Computed values

isolated Ca⁰–Zr⁰ atom pair, CM-frame energies, classical scattering off the repulsive wall of the lowest electronic state found
functional: scalar-relativistic ωB97M-V
remark: not checked against measurements
transport cross section at 100 eV: 4.19 Å²
transport cross section at 300 eV: 2.52 Å²
transport cross section at 1000 eV: 1.29 Å²
transport cross section at 3000 eV: 0.621 Å²

isolated Na⁰–Nb⁰ atom pair, CM-frame energies, classical scattering off the repulsive wall of the lowest electronic state found
functional: scalar-relativistic LDA
remark: not checked against measurements
transport cross section at 100 eV: 3.39 Å²
transport cross section at 300 eV: 1.88 Å²
transport cross section at 1000 eV: 0.944 Å²
transport cross section at 3000 eV: 0.439 Å²

isolated Sr⁰–Y⁰ atom pair, CM-frame energies, classical scattering off the repulsive wall of the lowest electronic state found
functional: scalar-relativistic Hartree-Fock
remark: not checked against measurements
transport cross section at 100 eV: 5.34 Å²
transport cross section at 300 eV: 3.18 Å²
transport cross section at 1000 eV: 1.63 Å²
transport cross section at 3000 eV: 0.842 Å²

isolated F⁰–K⁰ atom pair, CM-frame energies, classical scattering off the repulsive wall of the lowest electronic state found
functional: scalar-relativistic PBE0
remark: not checked against measurements
transport cross section at 100 eV: 2.22 Å²
transport cross section at 300 eV: 1.28 Å²
transport cross section at 1000 eV: 0.594 Å²
transport cross section at 3000 eV: 0.236 Å²

isolated Cr⁰–In⁰ atom pair, CM-frame energies, classical scattering off the repulsive wall of the lowest electronic state found
functional: scalar-relativistic LDA
remark: not checked against measurements
transport cross section at 100 eV: 4.41 Å²
transport cross section at 300 eV: 2.66 Å²
transport cross section at 1000 eV: 1.41 Å²
transport cross section at 3000 eV: 0.748 Å²

an isolated pair of neutral Xe and Hg atoms, lowest electronic state found, classical scattering by the repulsive part of the potential, by centre-of-mass energy
functional: scalar-relativistic MP2
remark: not checked against measurements
transport cross section at 100 eV: 6.14 Å²
transport cross section at 300 eV: 4.01 Å²
transport cross section at 1000 eV: 2.34 Å²
transport cross section at 3000 eV: 1.30 Å²

isolated K⁰–Xe⁰ atom pair, CM-frame energies, classical scattering off the repulsive wall of the lowest electronic state found
functional: scalar-relativistic Hartree-Fock
remark: not checked against measurements
transport cross section at 100 eV: 5.54 Å²
transport cross section at 300 eV: 3.10 Å²
transport cross section at 1000 eV: 1.48 Å²
transport cross section at 3000 eV: 0.721 Å²

isolated Cs⁰–Pb⁰ atom pair, CM-frame energies, classical scattering off the repulsive wall of the lowest electronic state found
functional: scalar-relativistic Hartree-Fock
remark: not checked against measurements
transport cross section at 100 eV: 6.67 Å²
transport cross section at 300 eV: 4.20 Å²
transport cross section at 1000 eV: 2.41 Å²
transport cross section at 3000 eV: 1.34 Å²

isolated Ti⁰–La⁰ atom pair, CM-frame energies, classical scattering off the repulsive wall of the lowest electronic state found
functional: scalar-relativistic ωB97M-V
remark: not checked against measurements
transport cross section at 100 eV: 4.50 Å²
transport cross section at 300 eV: 2.80 Å²
transport cross section at 1000 eV: 1.47 Å²
transport cross section at 3000 eV: 0.764 Å²

isolated Au⁰–Bi⁰ atom pair, CM-frame energies, classical scattering off the repulsive wall of the lowest electronic state found
functional: scalar-relativistic ωB97M-V
remark: not checked against measurements
transport cross section at 100 eV: 6.25 Å²
transport cross section at 300 eV: 4.20 Å²
transport cross section at 1000 eV: 2.48 Å²
transport cross section at 3000 eV: 1.43 Å²

an isolated pair of neutral K and Ta atoms, lowest electronic state found, classical scattering by the repulsive part of the potential, by centre-of-mass energy
functional: scalar-relativistic CCSD(T)
remark: not checked against measurements; less sure, as one determinant describes the pair poorly
transport cross section at 100 eV: 4.35 Å²
transport cross section at 300 eV: 2.64 Å²
transport cross section at 1000 eV: 1.42 Å²

isolated Si⁰–Ge⁰ atom pair, CM-frame energies, classical scattering off the repulsive wall of the lowest electronic state found
functional: scalar-relativistic Hartree-Fock
remark: not checked against measurements
transport cross section at 100 eV: 3.18 Å²
transport cross section at 300 eV: 1.84 Å²
transport cross section at 1000 eV: 0.944 Å²
transport cross section at 3000 eV: 0.437 Å²

isolated Na⁰–Zn⁰ atom pair, CM-frame energies, classical scattering off the repulsive wall of the lowest electronic state found
functional: scalar-relativistic ωB97M-V
remark: not checked against measurements
transport cross section at 100 eV: 2.80 Å²
transport cross section at 300 eV: 1.64 Å²
transport cross section at 1000 eV: 0.774 Å²
transport cross section at 3000 eV: 0.354 Å²

isolated O⁰–Os⁰ atom pair, CM-frame energies, classical scattering off the repulsive wall of the lowest electronic state found
functional: scalar-relativistic CCSD(T)
remark: not checked against measurements
transport cross section at 100 eV: 2.70 Å²
transport cross section at 300 eV: 1.73 Å²
transport cross section at 1000 eV: 0.931 Å²
transport cross section at 3000 eV: 0.455 Å²

isolated Br⁰–Cd⁰ atom pair, CM-frame energies, classical scattering off the repulsive wall of the lowest electronic state found
functional: scalar-relativistic r2SCAN
remark: not checked against measurements
transport cross section at 100 eV: 4.72 Å²
transport cross section at 300 eV: 3.03 Å²
transport cross section at 1000 eV: 1.71 Å²
transport cross section at 3000 eV: 0.888 Å²

isolated N⁰–Sc⁰ atom pair, CM-frame energies, classical scattering off the repulsive wall of the lowest electronic state found
functional: scalar-relativistic PBE0
remark: not checked against measurements; the basis may hold a barely bound electron too tightly
transport cross section at 300 eV: 1.16 Å²
transport cross section at 1000 eV: 0.520 Å²
transport cross section at 3000 eV: 0.207 Å²

isolated Sr⁰–Ba⁰ atom pair, CM-frame energies, classical scattering off the repulsive wall of the lowest electronic state found
functional: scalar-relativistic LDA
remark: not checked against measurements
transport cross section at 100 eV: 5.98 Å²
transport cross section at 300 eV: 3.60 Å²
transport cross section at 1000 eV: 1.90 Å²
transport cross section at 3000 eV: 1.01 Å²

isolated W⁰–Hg⁰ atom pair, CM-frame energies, classical scattering off the repulsive wall of the lowest electronic state found
functional: scalar-relativistic r2SCAN
remark: not checked against measurements
transport cross section at 100 eV: 5.76 Å²
transport cross section at 300 eV: 3.77 Å²
transport cross section at 1000 eV: 2.25 Å²
transport cross section at 3000 eV: 1.32 Å²

isolated Ne⁰–Tc⁰ atom pair, CM-frame energies, classical scattering off the repulsive wall of the lowest electronic state found
functional: scalar-relativistic CCSD(T)
remark: not checked against measurements
transport cross section at 100 eV: 3.13 Å²
transport cross section at 300 eV: 1.78 Å²
transport cross section at 1000 eV: 0.908 Å²
transport cross section at 3000 eV: 0.424 Å²

an isolated pair of neutral As and Cd atoms, lowest electronic state found, classical scattering by the repulsive part of the potential, by centre-of-mass energy
functional: scalar-relativistic LDA
remark: not checked against measurements
transport cross section at 100 eV: 4.49 Å²
transport cross section at 300 eV: 2.92 Å²
transport cross section at 1000 eV: 1.62 Å²
transport cross section at 3000 eV: 0.849 Å²

an isolated pair of neutral La and Ir atoms, lowest electronic state found, classical scattering by the repulsive part of the potential, by centre-of-mass energy
functional: scalar-relativistic LDA
remark: not checked against measurements
transport cross section at 100 eV: 5.27 Å²
transport cross section at 300 eV: 3.68 Å²
transport cross section at 1000 eV: 2.22 Å²
transport cross section at 3000 eV: 1.26 Å²

isolated Br⁰–In⁰ atom pair, CM-frame energies, classical scattering off the repulsive wall of the lowest electronic state found
functional: scalar-relativistic ωB97M-V
remark: not checked against measurements
transport cross section at 100 eV: 4.84 Å²
transport cross section at 300 eV: 3.07 Å²
transport cross section at 1000 eV: 1.73 Å²
transport cross section at 3000 eV: 0.901 Å²

isolated Br⁰–Xe⁰ atom pair, CM-frame energies, classical scattering off the repulsive wall of the lowest electronic state found
functional: scalar-relativistic r2SCAN
remark: not checked against measurements
transport cross section at 100 eV: 5.60 Å²
transport cross section at 300 eV: 3.39 Å²
transport cross section at 1000 eV: 1.83 Å²
transport cross section at 3000 eV: 0.952 Å²

isolated Te⁰–Tl⁰ atom pair, CM-frame energies, classical scattering off the repulsive wall of the lowest electronic state found
functional: scalar-relativistic r2SCAN
remark: not checked against measurements
transport cross section at 100 eV: 5.96 Å²
transport cross section at 300 eV: 3.96 Å²
transport cross section at 1000 eV: 2.32 Å²
transport cross section at 3000 eV: 1.29 Å²

isolated Pd⁰–Ba⁰ atom pair, CM-frame energies, classical scattering off the repulsive wall of the lowest electronic state found
functional: scalar-relativistic CCSD(T)
remark: not checked against measurements
transport cross section at 100 eV: 5.25 Å²
transport cross section at 300 eV: 3.52 Å²

homonuclear pair of neutral chlorine atoms in isolation, CM-frame energies, classical scattering off the repulsive wall of the lowest electronic state found
functional: scalar-relativistic MP2
remark: not checked against measurements; less sure, as one determinant describes the pair poorly
transport cross section at 3000 eV: 0.356 Å²

isolated Ba⁰–Ta⁰ atom pair, CM-frame energies, classical scattering off the repulsive wall of the lowest electronic state found
functional: scalar-relativistic LDA
remark: not checked against measurements
transport cross section at 100 eV: 5.72 Å²
transport cross section at 300 eV: 3.72 Å²
transport cross section at 1000 eV: 2.14 Å²
transport cross section at 3000 eV: 1.21 Å²

an isolated pair of neutral Si and P atoms, lowest electronic state found, classical scattering by the repulsive part of the potential, by centre-of-mass energy
functional: scalar-relativistic r2SCAN
remark: not checked against measurements
transport cross section at 100 eV: 2.88 Å²
transport cross section at 300 eV: 1.52 Å²
transport cross section at 1000 eV: 0.702 Å²
transport cross section at 3000 eV: 0.282 Å²

an isolated pair of neutral F and Au atoms, lowest electronic state found, classical scattering by the repulsive part of the potential, by centre-of-mass energy
functional: scalar-relativistic Hartree-Fock
remark: not checked against measurements
transport cross section at 100 eV: 3.25 Å²
transport cross section at 300 eV: 1.99 Å²
transport cross section at 1000 eV: 1.04 Å²
transport cross section at 3000 eV: 0.511 Å²

isolated Hf⁰–Ir⁰ atom pair, CM-frame energies, classical scattering off the repulsive wall of the lowest electronic state found
functional: scalar-relativistic ωB97M-V
remark: not checked against measurements
transport cross section at 100 eV: 5.02 Å²
transport cross section at 300 eV: 3.48 Å²
transport cross section at 1000 eV: 2.13 Å²
transport cross section at 3000 eV: 1.27 Å²

homonuclear pair of neutral strontium atoms in isolation, CM-frame energies, classical scattering off the repulsive wall of the lowest electronic state found
functional: scalar-relativistic Hartree-Fock
remark: not checked against measurements
transport cross section at 100 eV: 5.49 Å²
transport cross section at 300 eV: 3.19 Å²
transport cross section at 1000 eV: 1.61 Å²
transport cross section at 3000 eV: 0.833 Å²

isolated Cs⁰–Ta⁰ atom pair, CM-frame energies, classical scattering off the repulsive wall of the lowest electronic state found
functional: scalar-relativistic r2SCAN
remark: not checked against measurements
transport cross section at 100 eV: 5.95 Å²
transport cross section at 300 eV: 3.79 Å²
transport cross section at 1000 eV: 2.15 Å²
transport cross section at 3000 eV: 1.20 Å²